Simulation summary

Calculations on rutile TiO2 codoped with 2 Zn_Ti and 4 Ta_Ti per 12 f.u. (lowest arrangement found, stress-free, space group Cmmm, the ideal rutile cell's axes a ≤ b) with DFT-LDA (remark: the same calculation in PBEsol on the r2SCAN+rVV10 structure missed its lab check) yield an optical dielectric constant ε_opt (E ∥ a) of 6.50, an optical dielectric constant along the b axis of 6.50 and an optical permittivity ε_∞ along c of 6.96.
With TASK on r2SCAN geometries, we obtain for Be-substituted BAs (F-43m, B-site dopant fraction 3.12%, dopant concentration 1.1×10²¹ cm⁻³) (without spin-orbit coupling, periodic arrangement of neutral dopant atoms, undoped bulk r2SCAN cell dimensions) (remark: not checked against measurements) a hole–dopant coupling strength (RMS matrix element × cell volume, Δk = 0.66 Å⁻¹, 0.48 eV from the VBM) of 57 eV Å³.